Within r2SCAN+rVV10//rev-vdW-DF2, the bond-breaking step H₂O₂* → OOH* + hydrogen adatom on rhodium (111) with a preadsorbed CO density of 9.9 nm⁻² (1.01 nm² cell) (remark: the same calculation in rev-vdW-DF2 missed its lab check on clean surfaces' barriers; the slab's lower magnetic state isn't used) is found to have an activation barrier from the adsorbed reactant of 1.02 eV and an energy of the transition state relative to the gas-phase reactant of 0.07 eV.